Computed values

Q: What does r2SCAN ΔSCF on r2SCAN+rVV10 geometries give for a surface Ru atom (bonded to 9 Ru, and to O of the adsorbate; 0.1 Å above the adsorbate-free surface's top heavy atom; one of 3 alike) beside intact adsorbed Hf(OtBu)4 on adsorbate-free Ru (0001) facet (surface concentration Γ = 0.63 nm⁻²) (remark: its lab check passed, but had no case like this)?
A: The binding energy of the Ru 3d5/2 photoemission line (zero at the Fermi level, calibrated using one measured line) is 279.82 eV, the ruthenium 3d5/2 core-electron binding energy shift (ΔCEBE) from the same level in the substrate is -0.17 eV, the initial-state contribution to the Ru 3d5/2 core-level shift relative to the substrate peak is -0.09 eV and the ΔBE_final(Ru 3d5/2) vs. substrate peak is -0.08 eV.

Q: What does r2SCAN on r2SCAN+rVV10 geometries give for one Kr atom in LaAlO3 in the amorphous state (remark: not checked against measurements; a learned potential made the glass; in some cells the energy may include a settling of the glass, or counted from a lower form of the glass)?
A: The median lowest-site insertion energy E_ins (5 cells, free-gas reference, negative = bound) is 1.40 eV.

Task: estimate the r2SCAN meta-GGA result for an O atom (bonded to 1 Ga and 3 Zn; 3.81 Å from the defect) at an O vacancy with one H 3.6 Å away (charge -1; as H on metal; the missing O was bonded to 4 Zn; the metals nearest to the vacant site are Zn at 1.6 Å, In at 1.6 Å, Zn at 1.9 Å, Zn at 3.3 Å and Zn at 3.5 Å) in amorphous In-Ga-Zn-O (In:Ga:Zn = 1:3:6) (remark: such values missed their lab check; a learned potential made the glass; metals trap two of the electrons, and in HSE06 such forms are almost never as stable as charge +1).
Answer: ¹⁷O quadrupole coupling constant (C_Q) 3.13 MHz and EFG tensor asymmetry 0.48

Task: estimate the harmonic transition-state theory on optB88-vdW//rev-vdW-DF2 result for the reaction Zr(cyclo[C(CH2)CHCHCHCH])* → Zr* + cyclo[C(CH2)CHCHCHCH]* on Si-terminated ZrSi2(021) (axes c < a < b) (remark: the same calculation in rev-vdW-DF2 missed its lab check on barriers; a much lower path may exist).
Answer: log10(k_1/s⁻¹), forward step, T = 200 °C -11.9, log10(k_1/s⁻¹), forward step, T = 300 °C -7.5, log10(k_1/s⁻¹), forward step, T = 400 °C -4.4 and lg(k_rev/s⁻¹) at 300 °C, site-normalised, unit coverages 5.6

Q: What does r2SCAN+rVV10 give for initially bare 4H-SiC(11-20), after adsorbing 18.6 F per nm² (1.07 nm² cell) (remark: a rebuilt layer, which a real surface needn't reach)?
A: The mean Bader charge before modification of surface Si bonded to 1 F of the added atoms is 2.85 e, the mean Bader charge of surface Si bonded to 1 added F, after modification is 3.02 e, the d_bb(Si–C), mean over intact back bonds, before modification, surface Si bonded to 1 added F is 1.858 angstrom and the avg. Si-C back bond length, modified surface, intact bonds, surface Si with 1 added F is 1.874 angstrom.

Task: estimate the optB88-vdW//rev-vdW-DF2 result for CH3CCH3* → CH3CCH2* + H* on the Ni/Si-terminated NiSi(010) surface (lattice parameters b < a < c) (remark: not checked against measurements).
Answer: reaction energy for separately adsorbed reactants and products 0.07 eV

Task: estimate the r2SCAN meta-GGA result for an unsupported (100) film with a thickness of 2.29 nm, made of zirconium(III) nitride (space group Fm-3m, cubic) (10-atomic-layer-thick film) (remark: this method missed its lab check on elements' work functions).
Answer: work function Φ 2.12 eV

Task: estimate the r2SCAN on r2SCAN+rVV10 geometries result for a surface Ir atom (bonded to 9 Ir, and to N of the adsorbate; 0.1 Å above the adsorbate-free surface's top heavy atom; one of 2 alike) beside intact adsorbed Al(NMe2)3 on bare Ir(111) (coverage 0.98 per nm²).
Answer: Ir Bader charge (ground state) 0.06 e and final-state Bader charge of Ir, including the core-hole charge -0.09 e

Task: estimate the HSE06 on r2SCAN geometries result for an In atom (neighbours O at 2.07, 2.09, 2.11, 2.13 and 2.36 Å; nearest metal In at 3.26 Å; 1.96 Å from the defect) at an O vacancy with one H 3.2 Å away (charge 0; as H on metal; the missing O was bonded to 4 In; the metals nearest to the vacant site are In at 1.9 Å, In at 2.0 Å, In at 2.4 Å, In at 3.8 Å and In at 3.8 Å) in amorphous In-Ga oxide (In:Ga = 3:1) (remark: not checked against measurements; a learned potential made the glass; it may ionize in a larger cell; this method's Ga and In couplings were 30 to 70% too small in two measured radicals; the isotropic part lacks core polarization; this form is never the stable one in HSE06).
Answer: isotropic hyperfine parameter a for In-115 487 MHz, ¹¹⁵In A-tensor principal value (smallest by absolute value) 466 MHz, middle eigenvalue of the In-115 hyperfine matrix (ordered by magnitude) 470 MHz and principal value of A(¹¹⁵In) with the largest magnitude 526 MHz

Q: What does PBEsol on HSE06 geometries give for the Zn-F pair (Zn_Ga–F_O) in beta-gallia (space group C2/m, monoclinic) (charge +1, spin 1/2, on the Ga site with 4 O at a mean 1.84 Å and the O site with 3 Ga at a mean 1.91 Å, about C1 symmetry, nucleus: Ga with 4 O at 1.82 to 1.88 Å, 3.28 Å from the atom with the most spin)?
A: The ⁶⁹Ga quadrupolar coupling constant C_Q is 20.6 MHz and the net unpaired spin inside the atomic Voronoi polyhedron is -0.001 electrons.

Q: What does HSE06 on r2SCAN geometries give for an O atom (bonded to 2 In and 1 Ga; to 2 In and 2 Ga without the defect; 3.47 Å from the defect) at an O vacancy (charge +2; the missing O was bonded to 1 In, 2 Ga and 1 Zn; nearest metals In at 2.3 Å, Zn at 2.4 Å, Ga at 2.6 Å, Ga at 2.7 Å and Ga at 3.1 Å) in amorphous In-Ga-Zn-O (In:Ga:Zn = 3:2:1) (remark: such values missed their lab check; a learned potential made the glass)?
A: The ¹⁷O quadrupole coupling constant (C_Q) is 4.54 MHz.

Q: What does RPBE//r2SCAN+rVV10 give for the etch step Cl2(g) → Cl (on a further Si) + Cl (on a further Si), with the surface's Si-Si and Si-Si parted, and Si-F formed (the first reaction of Cl2 near the Si-Si back bond of (*Si)SiF3; once the site has reacted with 2 F2) on Si(111):F (1 F per top Si) (simulation cell of 1.15 nm²) (remark: not checked against measurements; a ligand bridges two atoms, which the equation doesn't show; an adsorbed atom starts beneath the surface)?
A: The reaction energy ΔE_r (product relative to isolated reactants) is 0.61 eV.